First-principles data

Compound, Space group, Method, Result
RhTeI, C2/m, r2SCAN+SOC, valence spin splitting 0.00 meV; valence spin splitting coefficient α 0.00 eV Å; conduction spin splitting 0.00 meV; conduction spin splitting coefficient α 0.00 eV Å
CsTcO4, Pnma, r2SCAN+SOC, valence spin splitting 0.00 meV; valence spin splitting coefficient α 0.00 eV Å; conduction spin splitting 0.00 meV; conduction spin splitting coefficient α 0.00 eV Å
BaPbGeS4, P21/m, r2SCAN+SOC, valence spin splitting 0.00 meV; valence spin splitting coefficient α 0.00 eV Å; conduction spin splitting 0.00 meV; conduction spin splitting coefficient α 0.00 eV Å
C4H3AgN2O, P21/c, r2SCAN+SOC, valence spin splitting 0.00 meV; valence spin splitting coefficient α 0.00 eV Å; conduction spin splitting 0.00 meV; conduction spin splitting coefficient α 0.00 eV Å
FrRb3H4, I4/mmm, r2SCAN+SOC, valence spin splitting 0.00 meV; valence spin splitting coefficient α 0.00 eV Å; conduction spin splitting 0.00 meV; conduction spin splitting coefficient α 0.00 eV Å
ScHBrCl, P63mc, r2SCAN+SOC, valence spin splitting 72 meV; valence spin splitting coefficient α 0.45 eV Å; conduction spin splitting 13 meV
LaAgW2O8, P-1, r2SCAN+SOC, valence spin splitting 0.00 meV; valence spin splitting coefficient α 0.00 eV Å; conduction spin splitting 0.00 meV; conduction spin splitting coefficient α 0.00 eV Å
Rb6SrCl8, Fm-3m, r2SCAN+SOC, valence spin splitting 0.00 meV; valence spin splitting coefficient α 0.00 eV Å; conduction spin splitting 0.00 meV; conduction spin splitting coefficient α 0.00 eV Å
CsMoO2(NO3)3, C2, r2SCAN+SOC, valence spin splitting 2 meV; conduction spin splitting 0.00 meV
C2H3ON5, P21/m, r2SCAN+SOC, valence spin splitting 0.00 meV; valence spin splitting coefficient α 0.00 eV Å; conduction spin splitting 0.00 meV; conduction spin splitting coefficient α 0.00 eV Å
Ac2H4Se, R-3m, r2SCAN+SOC, valence spin splitting 0.00 meV; valence spin splitting coefficient α 0.00 eV Å; conduction spin splitting 0.00 meV; conduction spin splitting coefficient α 0.00 eV Å
SrSn2I6, C2/m, r2SCAN+SOC, valence spin splitting 0.00 meV; valence spin splitting coefficient α 0.00 eV Å; conduction spin splitting 0.00 meV; conduction spin splitting coefficient α 0.00 eV Å